DFT results

Hf6Co4Cu5Au in Amm2
functional: HSE06
remark: doubtful: it includes the strain energy of another functional's geometry
energy of mixing from Hf3Co2Au3 and Hf3Co2Cu3 in the P-62m structure: -7.537 meV/atom